Computed values

crystal, space group, functional, result
HoAgSb₂, P4/nmm, DFT-PBEsol, crystallographic density D_x 9.25 g/cm3; electronic density of states at the Fermi level N(E_F) 0.28 per eV per atom
LiAu₃S₂, Cccm, r²SCAN+rVV10, cell volume per atom 21.7 Å3/atom